First-principles data

Crystal & Symmetry & System & Method & Result \\
\hline
AuCuSn2 & P-3m1 & +3% biaxial strain in the (0001) plane, other dimensions held & RPBE & near-Fermi-level density of states (DOS, window half-width ≈ 0.4 eV) 0.387 states/eV per atom; E_strain 18.05 meV per atom; mean in-plane stress (negative in compression) 3.835 GPa \\
HfMoSi & Pnma & +6.75% shear strain between [010] and [001] & PBEsol & near-Fermi-level density of states (DOS, window half-width ≈ 0.4 eV) 0.433 states/eV per atom; E_strain 30.21 meV per atom; shear stress τ 8.823 GPa \\